First-principles data

## gas-phase reaction SiH3I → SiHI + H2
RPBE//PBE0-D3(BJ) results
remark: the same calculation in ωB97M-V missed its lab check on main-group barriers
Eyring activation enthalpy at 298 K (single step): 216.4 kJ mol⁻¹

## gaseous NbOF⁻, quartet, anion of: fluorooxoniobium
ωB97X-D3(BJ) results
remark: a ground state's spin is unsure
Nb partial atomic charge (Hirshfeld): -0.01 e
O partial atomic charge (Hirshfeld): -0.58 e
F partial atomic charge (Hirshfeld): -0.41 e
Hirshfeld ρs(Nb): 2.97
Hirshfeld ρs(O): -0.01
Hirshfeld ρs(F): 0.04

## clean strained-Ge (001) surface (2×1, +1.5% in-plane strain), reaction PH3(g) → PH2* + H* (dissociative adsorption) at the two atoms of one dimer (bare Ge and bare Ge), 2.64 nm² supercell
RPBE//r2SCAN+rVV10 results
remark: not checked against measurements
adsorption energy before reaction (negative if bound): -0.41 eV
E_rxn (product vs. separated reactants): -0.85 eV

## third transition state in the aqueous cleavage of the Si-N bond of Si(NH2)2F-NHSiH3 (a cluster model of silicon nitride) by two HF, 3 further explicit waters, etchant at 1 mol/L, its parts already together, associative path; at this point: Si-F forms
ωB97M-V/SMD//B3LYP-D4 results
Wiberg index of the scissile Si–N bond to the leaving group: 0.79
intrinsic atomic orbital partial charge on the central silicon atom: 1.90 e
IAO charge on the leaving N: -1.20 e
Wiberg bond index of the forming Si–F bond: 0.08

## SiO2 film on the Si(110) substrate, Si atom (bonded to 4 Si at 2.33 to 2.38 Å; 2.9 Å into the Si from the interface) in a stack
PBEsol ΔSCF on HSE06 geometries results
remark: atoms' shifts narrowly missed their lab check; one small model of the interface; the frozen core made Si's shifts 12% too large in test molecules
Si 2p chemical shift from the average binding energy in the bulk-like region of the elemental Si: -0.01 eV
initial-state shift ΔEB of the Si 2p level relative to its mean in the interior of the silicon: -0.06 eV
final-state screening component of the Si 2p XPS shift from the mean line in the bulk-like region of the Si: 0.05 eV

## amorphous indium gallium oxide with an atomic In:Ga ratio of 2:1, Ga atom (neighbours O at 1.81, 1.82 and 1.84 Å; nearest metal In at 3.20 Å; 1.93 Å from the defect) with the most spin in its sphere at an O vacancy (charge +1; the missing O was bonded to 2 In and 1 Ga; nearest metals Ga at 1.9 Å, In at 2.0 Å, In at 2.7 Å, In at 3.3 Å and In at 3.5 Å)
r2SCAN results
remark: not checked against measurements; a learned potential made the glass; it may ionize in a larger cell; this method's Ga and In couplings were 30 to 70% too small in two measured radicals; the isotropic part lacks core polarization; this form is never the stable one in HSE06
isotropic average Tr(A)/3 of the ⁶⁹Ga hyperfine tensor: 1161 MHz
gallium-69 principal hyperfine value of least magnitude: 1106 MHz
principal value of A(⁶⁹Ga) with the second-largest magnitude: 1108 MHz
largest-magnitude principal value of the ⁶⁹Ga hyperfine tensor: 1269 MHz

## iridium monosilicide in Pnma, no. 62, (111) facet, outer planes as cut: Ir/Si/Ir/Si2 at depths of 0.0/0.8/1.1/1.2 Å, axes: 5.6 × 3.3 × 6.3 Å
rev-vdW-DF2 results
remark: not checked against measurements
specific surface energy: 2.1 J/m^2

## individual Ne atom on a suspended, defect-free hexagonal bilayer SiO2 membrane
RPBE-D3(0) on r2SCAN+rVV10 geometries results
remark: r2SCAN+rVV10 missed its lab check on the few such cases measured
adsorption energy E_ads in the physisorbed state (negative when bound): -0.036 eV
energy at the in-pore minimum relative to the free gas: -0.027 eV

## isolated Mo adatom on Mo(110) with 0.25 ML of Si substituted into the surface layer
r2SCAN+rVV10 results
remark: the added element's arrangement is assumed
energy change for site exchange with a surface atom: -1.000 eV

## fcc Ir(111) / fcc Al(111) interface, lowest layer listed first, strain within 1.9%, close-packed rows parallel
r2SCAN results
remark: an idealized interface
net Bader charge per unit area of the lower Ir: -18.8 e/nm²
net charge per unit area of the top Al from Bader analysis: 18.8 e/nm²

## low-cristobalite SiO2 (101) facet terminated by single silanols at 4.9/nm², Hf atom (in C12H16HfN; bonded to N and 10 C, and to O of the surface) of the adsorbed product of the step O-Hf(MeCp)2(OMe)* + NH3 → O-Hf(MeCp)2(NH2)* + MeOH (earlier: Hf(MeCp)2Me(OMe) binds at O-H and loses Me as CH4), 0.61 nm⁻² coverage
PBEsol ΔSCF on r2SCAN+rVV10 geometries results
remark: not checked against measurements; the product may have lower forms; less sure for a transition metal in a compound
core-level Hf 4f7/2 binding-energy shift (relative to Hf bonded to O and 11 C in gaseous Hf(MeCp)2Me(OMe)): 0.71 eV

## gaseous IrFCl3, name: trichlorofluoroiridium
ωB97M-V//ωB97X-D3(BJ) results
negative-ion energy change on relaxing from the neutral's geometry: -0.17 eV